formula  space group  case  functional  remark  result
4H-SiC  P63mc  vacancy of Si next to interstitial F, 4H polytype, charge -1, spin 1, on the hexagonal site of Si, about Cs symmetry, nucleus: Si with 4 C at 1.81 to 1.91 Å, 1.81 Å from the atom with the most spin, mean of 2 alike  HSE06  -  Voronoi spin population of the atom 0.004 electrons; Ns↑ − Ns↓ in the atom's PAW sphere -0.003 electrons; integrated p spin density inside the atomic PAW sphere -0.006 electrons; d-orbital spin population in the atom's PAW sphere 0.007 electrons
monoclinic HfZrO₄ (HZO)  Pc, No. 7  N interstitial defect, polar orthorhombic phase, Hf and Zr in alternate (001) planes, charge -2, spin 1/2, about C1 symmetry, nucleus: Hf with 7 O at 2.06 to 2.35 Å and 1 N at 2.46 Å, 2.46 Å from the atom with the most spin  r2SCAN on HSE06 geometries  this charge is never the stable one  Voronoi spin population of the atom 0.033 electrons
monoclinic hafnium oxide  P2₁/c, No. 14  O vacancy paired with Mg at the Hf position, charge -1, spin 1/2, on the O site with 3 Hf at a mean 2.08 Å, about C1 symmetry, nucleus: Hf with 6 O at 2.03 to 2.23 Å, with the most spin  HSE06  -  Voronoi spin population of the atom 0.340 electrons; Ns↑ − Ns↓ in the atom's PAW sphere 0.007 electrons; integrated p spin density inside the atomic PAW sphere 0.009 electrons; d-orbital spin population in the atom's PAW sphere 0.150 electrons
rutile titanium dioxide  -  Cu at the Ti position, charge -1, spin 1, about D2h symmetry, nucleus: Ti with 6 O at 1.92 to 2.04 Å, 3.52 Å from the atom with the most spin, mean of 4 alike  PBEsol on HSE06 geometries  -  Voronoi spin population of the atom 0.005 electrons
β-Si3N4  P63/m  P on Si's site next to a vacancy of N, charge -1, spin 1/2, on the N site with 3 Si at a mean 1.74 Å, about C1 symmetry, nucleus: Si with 3 N at 1.78 to 1.83 Å, 2.82 Å from the atom with the most spin  PBEsol on HSE06 geometries  this charge is never the stable one  Voronoi spin population of the atom 0.186 electrons
diamond cubic Si  Fd-3m  C on Si's site next to a vacancy of Si, charge +1, spin 1/2, about C3v symmetry, nucleus: Si with 1 C at 1.91 Å and 3 Si at 2.38 to 2.41 Å, 1.91 Å from the atom with the most spin, mean of 3 alike  DD-PBE0 on HSE06 geometries  sensitive to the k-mesh  Voronoi spin population of the atom 0.009 electrons
wurtzite gallium nitride  P6₃mc, No. 186  F interstitial defect paired with a F interstitial defect, charge -1, spin 1/2, about Cs symmetry, nucleus: F with 1 Ga at 1.92 Å, part of the defect, 2.28 Å from the atom with the most spin, mean of 2 alike  HSE06  -  Voronoi spin population of the atom 0.035 electrons; Ns↑ − Ns↓ in the atom's PAW sphere 0.002 electrons; integrated p spin density inside the atomic PAW sphere 0.029 electrons
α-quartz silica  P3₂21, No. 154  Si vacancy paired with F at the O position, charge 0, spin 1/2, about C1 symmetry, nucleus: Si with 4 O at 1.61 to 1.62 Å, 3.29 Å from the atom with the most spin  r2SCAN on HSE06 geometries  -  Voronoi spin population of the atom 0.000 electrons